K<sub>2</sub>YbMoO<sub>4</sub>(PO<sub>4</sub>) [Ibca]
functional: r2SCAN
Yb magnetic moment: 0.95 μB

Sr13Mn8O30 [P-1]
functional: r²SCAN+U
cell volume per atom: 13.5 A^3/atom